Simulation summary

r2SCAN+rVV10 run on (C₆H₄O₂)(C₆I₂F₄) [No. 2] finished: field gradient Vzz (O) = -18.7 ×10²¹ V/m², field gradient's asymmetry (O) = 0.36, quadrupole coupling size (O) = 11.6 MHz, highest NQR line (O) = 3.39 MHz, field gradient Vzz (I) = 128 ×10²¹ V/m², field gradient's asymmetry (I) = 0.09
DFT-r2SCAN run on Zr2Fe3Ga [P63/mmc] finished: mean Bader charge (Zr) = 1.28 e, mean Bader charge (Fe) = -0.60 e, mean Bader charge (Ga) = -0.76 e
DFT-r2SCAN run on CoNi₆Zn₃ [No. 11] finished: plasma frequency = 4.40 eV, rms Fermi velocity = 3.48 ×10⁵ m/s, resistivity times mean free path = 12.5 ×10⁻¹⁶ Ω m², lowest plasma frequency = 3.92 eV, highest plasma frequency = 4.72 eV, resistivity times mean free path along best axis = 10.8 ×10⁻¹⁶ Ω m²
DFT-r2SCAN run on YGa2Al2 [I4/mmm] finished: absorption of a small sphere in water (400 to 700 nm) = 12 μm²/μm³, absorption of a small sphere in water (700 to 1350 nm) = 4.1 μm²/μm³